Computed values

[ωB97M-V/SMD//B3LYP-D4] hydrolysis of the Ti–O bond in the TiO2 cluster model Ti(OH)3-OTi(OH)3 by H2O in aqueous solution, hydrolysis in pure H₂O, 6 explicit waters in addition to the reactants (remark: this method missed its lab check; the metal has fewer neighbors than in many solids, so may react far more easily than its film; the metal may hold too few waters; ωB97M-V's barriers on metals are below measured ones; forms with a further bridge, which can be much lower, were left out): gas-phase electronic energy component of the Gibbs free energy of activation at 25 °C = 62.4 kJ/mol, ΔΔG‡_solv (continuum model, 25 °C) = -32.6 kJ/mol, ZPE contribution to ΔG‡ at 25 °C = -0.1 kJ/mol, thermal enthalpy term ΔH‡_therm of the Gibbs energy of activation at 25 °C = -3.5 kJ/mol, ΔG‡ − ΔH‡ at 25 °C (entropic term, −TΔS‡) = 7.2 kJ/mol
[ωB97M-V/SMD//B3LYP-D4] oxidation of the Si-Si bond in the Si(OH)3-Si(GeH3)3 cluster (a model for SiGe) by CH3C(O)OOH in aqueous medium, stepwise oxidative pathway, 1 M etchant, 3 added explicit waters (remark: this method missed its lab check): gas-phase electronic energy component of the Gibbs free energy of activation at 25 °C = 22.8 kJ/mol, ΔΔG‡_solv (continuum model, 25 °C) = -15.8 kJ/mol, ZPE contribution to ΔG‡ at 25 °C = 3.0 kJ/mol, thermal enthalpy term ΔH‡_therm of the Gibbs energy of activation at 25 °C = -2.7 kJ/mol, ΔG‡ − ΔH‡ at 25 °C (entropic term, −TΔS‡) = 64.2 kJ/mol
[ωB97M-V/SMD//B3LYP-D4] Ge–O bond cleavage in Ge(SiH3)3-OH (a cluster model of SiGe) by H3PO4 in aqueous solution, explicit solvation by 3 extra waters, 1 molar etchant, direct channel, not via an adduct (remark: this method missed its lab check): gas-phase electronic energy component of the Gibbs free energy of activation at 25 °C = -55.8 kJ/mol, ΔΔG‡_solv (continuum model, 25 °C) = 44.7 kJ/mol, ZPE contribution to ΔG‡ at 25 °C = 1.2 kJ/mol, thermal enthalpy term ΔH‡_therm of the Gibbs energy of activation at 25 °C = -3.2 kJ/mol, ΔG‡ − ΔH‡ at 25 °C (entropic term, −TΔS‡) = 63.4 kJ/mol
[ωB97M-V/SMD//B3LYP-D4] cleavage of the Zr–O bond of the zirconium silicate cluster model ZrF3-OSi(OH)3 by HF2⁻ in water, 3 additional explicit water molecules, 1 M etchant, pathway in which the metal first binds the incoming group (remark: this method missed its lab check; the metal has fewer neighbors than in many solids, so may react far more easily than its film; the metal may hold too few waters; ωB97M-V's barriers on metals are below measured ones; forms with a further bridge, which can be much lower, were left out): gas-phase electronic energy component of the Gibbs free energy of activation at 25 °C = 65.8 kJ/mol, ΔΔG‡_solv (continuum model, 25 °C) = -35.2 kJ/mol, ZPE contribution to ΔG‡ at 25 °C = 2.4 kJ/mol, thermal enthalpy term ΔH‡_therm of the Gibbs energy of activation at 25 °C = -0.9 kJ/mol, ΔG‡ − ΔH‡ at 25 °C (entropic term, −TΔS‡) = 3.1 kJ/mol
[ωB97M-V/SMD//B3LYP-D4] the aqueous cleavage of the Si-H bond of Si(SiH3)2F-H (a cluster model of silicon) by acid hydrolysis with H3O⁺, 3 further explicit waters, etchant at 1 mol/L, associative path (remark: this method missed its lab check; probably too high, as the hydronium must stay beside the bond): gas-phase electronic energy component of the Gibbs free energy of activation at 25 °C = 83.9 kJ/mol, ΔΔG‡_solv (continuum model, 25 °C) = -24.3 kJ/mol, ZPE contribution to ΔG‡ at 25 °C = -4.3 kJ/mol, thermal enthalpy term ΔH‡_therm of the Gibbs energy of activation at 25 °C = -2.6 kJ/mol, ΔG‡ − ΔH‡ at 25 °C (entropic term, −TΔS‡) = 56.4 kJ/mol
[ωB97M-V/SMD//B3LYP-D4] H3O⁺ acid hydrolysis of the Si-H bond in Si(SiH3)2(OH)-H in aqueous solution (Si cluster model), explicit solvation by 3 extra waters, 1 molar etchant, direct channel, not via an adduct (remark: this method missed its lab check; probably too high, as the hydronium must stay beside the bond): gas-phase electronic energy component of the Gibbs free energy of activation at 25 °C = 41.1 kJ/mol, ΔΔG‡_solv (continuum model, 25 °C) = 23.2 kJ/mol, ZPE contribution to ΔG‡ at 25 °C = -2.5 kJ/mol, thermal enthalpy term ΔH‡_therm of the Gibbs energy of activation at 25 °C = -1.6 kJ/mol, ΔG‡ − ΔH‡ at 25 °C (entropic term, −TΔS‡) = 55.2 kJ/mol
[ωB97M-V/SMD//B3LYP-D4] OH⁻-induced splitting of the Si–N bond of the water-solvated silicon nitride cluster Si(NH2)3-NH2, with 4 extra explicit water molecules and 1 M etchant, via an associative route (remark: this method missed its lab check; ωB97M-V's Si-N barriers are far below those from measured etch rates): gas-phase electronic energy component of the Gibbs free energy of activation at 25 °C = -1.1 kJ/mol, ΔΔG‡_solv (continuum model, 25 °C) = -2.8 kJ/mol, ZPE contribution to ΔG‡ at 25 °C = 11.8 kJ/mol, thermal enthalpy term ΔH‡_therm of the Gibbs energy of activation at 25 °C = -2.0 kJ/mol, ΔG‡ − ΔH‡ at 25 °C (entropic term, −TΔS‡) = 55.2 kJ/mol
[ωB97M-V/SMD//B3LYP-D4] the aqueous cleavage of the Si-O bond of Si(OSiH3)3-OSiH3 (a cluster model of SiO2) by OH⁻ with N(CH3)4⁺, 3 further explicit waters, etchant at 1 mol/L, its parts already together, associative path (remark: this method missed its lab check): gas-phase electronic energy component of the Gibbs free energy of activation at 25 °C = -65.3 kJ/mol, ΔΔG‡_solv (continuum model, 25 °C) = 27.4 kJ/mol, ZPE contribution to ΔG‡ at 25 °C = 15.9 kJ/mol, thermal enthalpy term ΔH‡_therm of the Gibbs energy of activation at 25 °C = -5.5 kJ/mol, ΔG‡ − ΔH‡ at 25 °C (entropic term, −TΔS‡) = 76.8 kJ/mol
[ωB97M-V/SMD//B3LYP-D4] Ge–O bond cleavage in Ge(OH)-OGeOH (a cluster model of GeO) by HF in aqueous solution, with 3 extra explicit water molecules and 1 M etchant, via an associative route (remark: this method missed its lab check; rough, as its top isn't a saddle): gas-phase electronic energy component of the Gibbs free energy of activation at 25 °C = -49.7 kJ/mol, ΔΔG‡_solv (continuum model, 25 °C) = 19.6 kJ/mol, ZPE contribution to ΔG‡ at 25 °C = 4.0 kJ/mol, thermal enthalpy term ΔH‡_therm of the Gibbs energy of activation at 25 °C = -0.5 kJ/mol, ΔG‡ − ΔH‡ at 25 °C (entropic term, −TΔS‡) = 53.4 kJ/mol
[ωB97M-V/SMD//B3LYP-D4] wet-etch cleavage of the Si-C bond of SiF3-CH2F by HF in water (cluster stand-in for an as-deposited or plasma-exposed low-k film), with 3 extra explicit water molecules and 1 M etchant, via an associative route (remark: this method missed its lab check): gas-phase electronic energy component of the Gibbs free energy of activation at 25 °C = 199.7 kJ/mol, ΔΔG‡_solv (continuum model, 25 °C) = -74.1 kJ/mol, ZPE contribution to ΔG‡ at 25 °C = -5.8 kJ/mol, thermal enthalpy term ΔH‡_therm of the Gibbs energy of activation at 25 °C = -4.0 kJ/mol, ΔG‡ − ΔH‡ at 25 °C (entropic term, −TΔS‡) = 10.7 kJ/mol
[ωB97M-V/SMD//B3LYP-D4] Si(OSiH3)2(SiH3)-H cluster (model of silicon's native oxide) with its Si-H bond oxidized by ClO⁻ in water, stepwise oxidative pathway, 1 M etchant, 3 added explicit waters (remark: this method missed its lab check; only the oxidant's O transfer was searched, and its Cl transfer may be much faster): gas-phase electronic energy component of the Gibbs free energy of activation at 25 °C = -61.8 kJ/mol, ΔΔG‡_solv (continuum model, 25 °C) = 51.3 kJ/mol, ZPE contribution to ΔG‡ at 25 °C = 11.1 kJ/mol, thermal enthalpy term ΔH‡_therm of the Gibbs energy of activation at 25 °C = -4.8 kJ/mol, ΔG‡ − ΔH‡ at 25 °C (entropic term, −TΔS‡) = 71.3 kJ/mol
[ωB97M-V/SMD//B3LYP-D4] aqueous cleavage of the Ge-Ge bond of Ge(OH)-Ge at a corner of a ten-atom cage cut from germanium and capped with H, as on a (111) face (a cluster model of germanium) by F⁻, explicit solvation by 3 extra waters, 1 molar etchant, direct channel, not via an adduct (remark: this method missed its lab check; ωB97M-V's barriers for Ge and SiGe are far above those from measured etch rates): gas-phase electronic energy component of the Gibbs free energy of activation at 25 °C = -17.7 kJ/mol, ΔΔG‡_solv (continuum model, 25 °C) = 106.5 kJ/mol, ZPE contribution to ΔG‡ at 25 °C = -6.7 kJ/mol, thermal enthalpy term ΔH‡_therm of the Gibbs energy of activation at 25 °C = -1.5 kJ/mol, ΔG‡ − ΔH‡ at 25 °C (entropic term, −TΔS‡) = 61.3 kJ/mol
[ωB97M-V/SMD//B3LYP-D4] Ti(OH)3-OTi(OH)3 + HF2⁻ + NH4⁺ reaction (aqueous, Ti-O cleavage, TiO2 cluster model), microsolvated by 3 additional H2O, c(preassociated etchant) = 1 mol/L, entering ligand first adds to the metal center (remark: this method missed its lab check; B3LYP-D4 and ωB97M-V disagree, so the saddle may be misplaced; the metal has fewer neighbors than in many solids, so may react far more easily than its film; the metal may hold too few waters; ωB97M-V's barriers on metals are below measured ones; forms with a further bridge, which can be much lower, were left out): gas-phase electronic energy component of the Gibbs free energy of activation at 25 °C = 82.6 kJ/mol, ΔΔG‡_solv (continuum model, 25 °C) = -19.8 kJ/mol, ZPE contribution to ΔG‡ at 25 °C = -2.2 kJ/mol, thermal enthalpy term ΔH‡_therm of the Gibbs energy of activation at 25 °C = -3.5 kJ/mol
[ωB97M-V/SMD//B3LYP-D4] the aqueous cleavage of the Si-O bond of Si(OSiH3)(OH)2-OSiH3 (a cluster model of SiO2) by H3PO4, 1 further explicit water, etchant at 1 mol/L, associative path (remark: this method missed its lab check): gas-phase electronic energy component of the Gibbs free energy of activation at 25 °C = -35.2 kJ/mol, ΔΔG‡_solv (continuum model, 25 °C) = 44.8 kJ/mol, ZPE contribution to ΔG‡ at 25 °C = 7.5 kJ/mol, thermal enthalpy term ΔH‡_therm of the Gibbs energy of activation at 25 °C = -7.5 kJ/mol, ΔG‡ − ΔH‡ at 25 °C (entropic term, −TΔS‡) = 72.5 kJ/mol
[ωB97M-V/SMD//B3LYP-D4] SiF3-CF3 cluster (modelling a low-k film, as deposited or after a plasma) undergoing Si-C bond cleavage by F⁻ in water, with 3 extra explicit water molecules and 1 M etchant, via an associative route (remark: this method missed its lab check): gas-phase electronic energy component of the Gibbs free energy of activation at 25 °C = 111.0 kJ/mol, ΔΔG‡_solv (continuum model, 25 °C) = 18.3 kJ/mol, ZPE contribution to ΔG‡ at 25 °C = -9.6 kJ/mol, thermal enthalpy term ΔH‡_therm of the Gibbs energy of activation at 25 °C = 0.5 kJ/mol, ΔG‡ − ΔH‡ at 25 °C (entropic term, −TΔS‡) = -3.0 kJ/mol
[ωB97M-V/SMD//B3LYP-D4] Si-Si bond-breaking attack of OH⁻(aq) on the Si(SiH3)F2-SiH3 cluster model of silicon, +1 explicit H2O, [etchant] = 1 M, associative route (remark: this method missed its lab check; with so few waters the barrier may be far off): gas-phase electronic energy component of the Gibbs free energy of activation at 25 °C = 32.2 kJ/mol, ΔΔG‡_solv (continuum model, 25 °C) = 14.6 kJ/mol, ZPE contribution to ΔG‡ at 25 °C = -5.6 kJ/mol, thermal enthalpy term ΔH‡_therm of the Gibbs energy of activation at 25 °C = -0.4 kJ/mol, ΔG‡ − ΔH‡ at 25 °C (entropic term, −TΔS‡) = -1.8 kJ/mol
[ωB97M-V/SMD//B3LYP-D4] aqueous-phase oxidation of the Ge-Ge bond of Ge(GeH3)2(OH)-GeH3 (Ge cluster model) by PAA + HF, +3 explicit H2O, [preassociated etchant] = 1 M, stepwise oxidation (remark: this method missed its lab check; probably too high, as this functional overestimates saddles with a long O-O bond; ωB97M-V's barriers for Ge and SiGe are far above those from measured etch rates): gas-phase electronic energy component of the Gibbs free energy of activation at 25 °C = 102.5 kJ/mol, ΔΔG‡_solv (continuum model, 25 °C) = -49.2 kJ/mol, ZPE contribution to ΔG‡ at 25 °C = -1.6 kJ/mol, thermal enthalpy term ΔH‡_therm of the Gibbs energy of activation at 25 °C = 7.3 kJ/mol, ΔG‡ − ΔH‡ at 25 °C (entropic term, −TΔS‡) = 41.8 kJ/mol
[ωB97M-V/SMD//B3LYP-D4] the aqueous cleavage of the Si-N bond of Si(OH)3-NHSiH3 (a cluster model of silicon nitride) by water, 1 further explicit water, in pure water, associative path (remark: this method missed its lab check; ωB97M-V's Si-N barriers are far below those from measured etch rates): gas-phase electronic energy component of the Gibbs free energy of activation at 25 °C = 53.2 kJ/mol, ΔΔG‡_solv (continuum model, 25 °C) = -5.2 kJ/mol, ZPE contribution to ΔG‡ at 25 °C = 6.2 kJ/mol, thermal enthalpy term ΔH‡_therm of the Gibbs energy of activation at 25 °C = -7.7 kJ/mol, ΔG‡ − ΔH‡ at 25 °C (entropic term, −TΔS‡) = 52.2 kJ/mol
[ωB97M-V/SMD//B3LYP-D4] the aqueous cleavage of the Si-N bond of Si(CH3)(OH)2-NHSiH3 (a cluster model of SiCN) by H3PO4 with H3O⁺, 3 further explicit waters, etchant at 1 mol/L, its parts already together, associative path (remark: this method missed its lab check; ωB97M-V's Si-N barriers are far below those from measured etch rates): gas-phase electronic energy component of the Gibbs free energy of activation at 25 °C = -62.0 kJ/mol, ΔΔG‡_solv (continuum model, 25 °C) = 14.7 kJ/mol, ZPE contribution to ΔG‡ at 25 °C = 26.1 kJ/mol, thermal enthalpy term ΔH‡_therm of the Gibbs energy of activation at 25 °C = -5.4 kJ/mol, ΔG‡ − ΔH‡ at 25 °C (entropic term, −TΔS‡) = 68.8 kJ/mol
[ωB97M-V/SMD//B3LYP-D4] F⁻-mediated splitting of GeH(SiH3)2-OH (SiGe model cluster) at its Ge–O bond under aqueous conditions, with 3 extra explicit water molecules and 1 M etchant, via an associative route (remark: this method missed its lab check; rough, as its top isn't a saddle): gas-phase electronic energy component of the Gibbs free energy of activation at 25 °C = -7.5 kJ/mol, ΔΔG‡_solv (continuum model, 25 °C) = 32.3 kJ/mol, ZPE contribution to ΔG‡ at 25 °C = 5.9 kJ/mol, thermal enthalpy term ΔH‡_therm of the Gibbs energy of activation at 25 °C = -1.9 kJ/mol, ΔG‡ − ΔH‡ at 25 °C (entropic term, −TΔS‡) = 58.6 kJ/mol
[ωB97M-V/SMD//B3LYP-D4] the aqueous cleavage of the Ti-O bond of Ti(OH)3-OTi(OH)3 (a cluster model of TiO2) by water (helped by NH3), 3 further explicit waters, etchant at 1 mol/L, hydrolysis (remark: this method missed its lab check; B3LYP-D4 and ωB97M-V disagree, so the saddle may be misplaced; the metal has fewer neighbors than in many solids, so may react far more easily than its film; the metal may hold too few waters; ωB97M-V's barriers on metals are below measured ones; forms with a further bridge, which can be much lower, were left out): gas-phase electronic energy component of the Gibbs free energy of activation at 25 °C = -2.2 kJ/mol, ΔΔG‡_solv (continuum model, 25 °C) = 31.7 kJ/mol, ZPE contribution to ΔG‡ at 25 °C = -3.9 kJ/mol, thermal enthalpy term ΔH‡_therm of the Gibbs energy of activation at 25 °C = -1.5 kJ/mol, ΔG‡ − ΔH‡ at 25 °C (entropic term, −TΔS‡) = 4.9 kJ/mol
[ωB97M-V/SMD//B3LYP-D4] the aqueous cleavage of the Sc-N bond of Sc(OH)F(H2O)-NHSc(OH)2(H2O) (a cluster model of ScN) by HF with H3O⁺, 3 further explicit waters, etchant at 1 mol/L, its parts already together, a path on which the metal first binds the new group (remark: this method missed its lab check; the metal has fewer neighbors than in many solids, so may react far more easily than its film; the metal may hold too few waters; ωB97M-V's barriers on metals are below measured ones; forms with a further bridge, which can be much lower, were left out): gas-phase electronic energy component of the Gibbs free energy of activation at 25 °C = 98.4 kJ/mol, ΔΔG‡_solv (continuum model, 25 °C) = -35.4 kJ/mol, ZPE contribution to ΔG‡ at 25 °C = -9.0 kJ/mol, thermal enthalpy term ΔH‡_therm of the Gibbs energy of activation at 25 °C = -3.9 kJ/mol, ΔG‡ − ΔH‡ at 25 °C (entropic term, −TΔS‡) = 8.5 kJ/mol
[ωB97M-V/SMD//B3LYP-D4] SiF3–OSi(OH)F2 + H2O (aqueous Si–O cleavage assisted by H3PO4, SiO2 cluster model), with 3 extra explicit water molecules and 1 M etchant, via an associative route (remark: this method missed its lab check; a lower path may exist): gas-phase electronic energy component of the Gibbs free energy of activation at 25 °C = 43.1 kJ/mol, ΔΔG‡_solv (continuum model, 25 °C) = 1.9 kJ/mol, ZPE contribution to ΔG‡ at 25 °C = 2.3 kJ/mol, thermal enthalpy term ΔH‡_therm of the Gibbs energy of activation at 25 °C = -3.1 kJ/mol, ΔG‡ − ΔH‡ at 25 °C (entropic term, −TΔS‡) = 5.9 kJ/mol
[ωB97M-V/SMD//B3LYP-D4] Si-Si bond-breaking attack of HF2⁻(aq) on the SiF3-SiH(SiH3)2 cluster model of silicon, with 3 extra explicit water molecules and 1 M etchant, via an associative route (remark: this method missed its lab check): gas-phase electronic energy component of the Gibbs free energy of activation at 25 °C = 101.2 kJ/mol, ΔΔG‡_solv (continuum model, 25 °C) = -65.6 kJ/mol, ZPE contribution to ΔG‡ at 25 °C = 1.2 kJ/mol, thermal enthalpy term ΔH‡_therm of the Gibbs energy of activation at 25 °C = -5.0 kJ/mol, ΔG‡ − ΔH‡ at 25 °C (entropic term, −TΔS‡) = 12.7 kJ/mol
[ωB97M-V/SMD//B3LYP-D4] the aqueous cleavage of the Si-C bond of SiF3-CH2OH (a cluster model of a low-k film, as made or after a plasma) by water, 3 further explicit waters, in pure water, associative path (remark: this method missed its lab check): gas-phase electronic energy component of the Gibbs free energy of activation at 25 °C = 130.2 kJ/mol, ΔΔG‡_solv (continuum model, 25 °C) = -45.8 kJ/mol, ZPE contribution to ΔG‡ at 25 °C = -0.7 kJ/mol, thermal enthalpy term ΔH‡_therm of the Gibbs energy of activation at 25 °C = -2.9 kJ/mol, ΔG‡ − ΔH‡ at 25 °C (entropic term, −TΔS‡) = 50.8 kJ/mol
[ωB97M-V/SMD//B3LYP-D4] the aqueous oxidation of the Si-As bond of SiF3-AsH2 (a cluster model of arsenic-doped silicon) by H2O2, 3 further explicit waters, etchant at 1 mol/L, multistep oxidation (remark: this method missed its lab check): gas-phase electronic energy component of the Gibbs free energy of activation at 25 °C = -13.1 kJ/mol, ΔΔG‡_solv (continuum model, 25 °C) = 28.1 kJ/mol, ZPE contribution to ΔG‡ at 25 °C = 2.8 kJ/mol, thermal enthalpy term ΔH‡_therm of the Gibbs energy of activation at 25 °C = -2.0 kJ/mol, ΔG‡ − ΔH‡ at 25 °C (entropic term, −TΔS‡) = 57.1 kJ/mol
[ωB97M-V/SMD//B3LYP-D4] aqueous reaction of H3PO4 with SnF3-NHSn(OH)3 (a model cluster for the oxidised surface of tin nitride) that breaks the Sn–N bond, 3 additional explicit water molecules, 1 M etchant, pathway in which the metal first binds the incoming group (remark: this method missed its lab check; the metal has fewer neighbors than in many solids, so may react far more easily than its film; the metal may hold too few waters; ωB97M-V's barriers on metals are below measured ones; forms with a further bridge, which can be much lower, were left out): gas-phase electronic energy component of the Gibbs free energy of activation at 25 °C = 67.3 kJ/mol, ΔΔG‡_solv (continuum model, 25 °C) = 12.8 kJ/mol, ZPE contribution to ΔG‡ at 25 °C = 2.9 kJ/mol, thermal enthalpy term ΔH‡_therm of the Gibbs energy of activation at 25 °C = -2.8 kJ/mol, ΔG‡ − ΔH‡ at 25 °C (entropic term, −TΔS‡) = 7.2 kJ/mol
[ωB97M-V/SMD//B3LYP-D4] the aqueous oxidation of the Si-Si bond of Si(OH)2-Si on an edge of a ten-atom cage cut from silicon and capped with H, as on a (100) face (a cluster model of silicon) by H2O2 with F⁻, 3 further explicit waters, etchant at 1 mol/L, its parts already together, multistep oxidation (remark: this method missed its lab check): gas-phase electronic energy component of the Gibbs free energy of activation at 25 °C = 17.3 kJ/mol, ΔΔG‡_solv (continuum model, 25 °C) = 47.3 kJ/mol, ZPE contribution to ΔG‡ at 25 °C = -6.8 kJ/mol, thermal enthalpy term ΔH‡_therm of the Gibbs energy of activation at 25 °C = -0.7 kJ/mol, ΔG‡ − ΔH‡ at 25 °C (entropic term, −TΔS‡) = 3.8 kJ/mol
[ωB97M-V/SMD//B3LYP-D4] oxidation of the Si–H bond in the silicon cluster model Si(SiH3)3–H by HO2⁻ in aqueous solution, stepwise oxidative pathway, 1 M etchant, 4 added explicit waters (remark: this method missed its lab check; probably too high, as this functional overestimates saddles with a long O-O bond): gas-phase electronic energy component of the Gibbs free energy of activation at 25 °C = -19.8 kJ/mol, ΔΔG‡_solv (continuum model, 25 °C) = 69.2 kJ/mol, ZPE contribution to ΔG‡ at 25 °C = -1.8 kJ/mol, thermal enthalpy term ΔH‡_therm of the Gibbs energy of activation at 25 °C = 3.8 kJ/mol, ΔG‡ − ΔH‡ at 25 °C (entropic term, −TΔS‡) = 45.3 kJ/mol
[ωB97M-V/SMD//B3LYP-D4] aqueous cleavage of the Si-Si bond of SiH-Si at a corner of a ten-atom cage cut from silicon and capped with H, as on a (111) face (a cluster model of silicon) by water (helped by NH3), explicit solvation by 3 extra waters, 1 molar etchant, direct channel, not via an adduct (remark: this method missed its lab check): gas-phase electronic energy component of the Gibbs free energy of activation at 25 °C = 53.5 kJ/mol, ΔΔG‡_solv (continuum model, 25 °C) = -12.6 kJ/mol, ZPE contribution to ΔG‡ at 25 °C = -5.7 kJ/mol, thermal enthalpy term ΔH‡_therm of the Gibbs energy of activation at 25 °C = -0.1 kJ/mol, ΔG‡ − ΔH‡ at 25 °C (entropic term, −TΔS‡) = 53.6 kJ/mol
[ωB97M-V/SMD//B3LYP-D4] NH2O⁻-induced splitting of Si(OSiH3)2(OH)-OSiH3 (SiO2 model cluster) at its Si–O bond under aqueous conditions, with 3 extra explicit water molecules and 1 M etchant, via an associative route (remark: this method missed its lab check; a lower path may exist; B3LYP-D4 and ωB97M-V disagree, so the saddle may be misplaced): gas-phase electronic energy component of the Gibbs free energy of activation at 25 °C = 83.1 kJ/mol, ΔΔG‡_solv (continuum model, 25 °C) = -40.7 kJ/mol
[ωB97M-V/SMD//B3LYP-D4] cleavage of the Si–Br bond by water, assisted by HF, in the SiH(SiH3)2–Br cluster model of halogen-etched silicon in aqueous solution, with 3 extra explicit water molecules and 1 M etchant, via an associative route (remark: this method missed its lab check; counts from a minimum that may not be reached; rough, as its top isn't a saddle): gas-phase electronic energy component of the Gibbs free energy of activation at 25 °C = -44.5 kJ/mol, ΔΔG‡_solv (continuum model, 25 °C) = 90.5 kJ/mol, ZPE contribution to ΔG‡ at 25 °C = -6.3 kJ/mol, thermal enthalpy term ΔH‡_therm of the Gibbs energy of activation at 25 °C = -0.6 kJ/mol, ΔG‡ − ΔH‡ at 25 °C (entropic term, −TΔS‡) = -1.0 kJ/mol